Calculated properties

bis(N,N'-diisopropylacetamidinato)nickel adsorbed on bare Cu(111), molecular adsorption, coverage 0.67 nm⁻² by r2SCAN+rVV10 → shortest bond from adsorbate Ni to surface Cu 2.40 Å, shortest bond from adsorbate N to surface Cu 2.11 Å, largest change in Ni-N bond length on adsorption 0.281 Å, largest change in C-N bond length on adsorption 0.073 Å, largest change in C-C bond length on adsorption -0.016 Å